DFT results

an O vacancy holding one H in amorphous In-Ta oxide (In:Ta = 5:1) by HISS (remark: a learned potential made the glass; not checked against measurements; leaves out levels buried in the valence band) → standard deviation over sites of the filled Kohn-Sham defect level (charge -1) 0.25 eV
V_O+H complex in a-InSnO with In:Sn = 1:1 by DD-PBE0 (remark: a learned potential made the glass; not checked against measurements; leaves out levels buried in the valence band; some of its traps are shallow in r2SCAN, and may ionise in a larger cell) → standard deviation over sites of the filled Kohn-Sham defect level (charge -1) 0.30 eV
interstitial hydrogen in amorphous indium scandium oxide (In:Sc = 5:1) by r2SCAN (remark: a learned potential made the glass; not checked against measurements; leaves out levels buried in the valence band; some of its traps are shallow in r2SCAN, and may ionise in a larger cell) → standard deviation over sites of the filled Kohn-Sham defect level (charge -1, as a hydroxyl beside two trapped electrons) 0.23 eV
interstitial H in amorphous In-W oxide (In:W = 5:1) by HSE06 (relaxed in HSE06) (remark: a learned potential made the glass; not checked against measurements; leaves out levels buried in the valence band) → standard deviation over sites of the filled Kohn-Sham defect level (charge -1, as a hydroxyl beside two trapped electrons) 0.22 eV
interstitial hydrogen in amorphous indium magnesium zinc oxide (In:Mg:Zn = 3:1:2) by HSE06 (remark: a learned potential made the glass; not checked against measurements; leaves out levels buried in the valence band; some of its traps are shallow in r2SCAN, and may ionise in a larger cell) → standard deviation over sites of the filled Kohn-Sham defect level (charge -1, as a hydroxyl beside two trapped electrons) 0.34 eV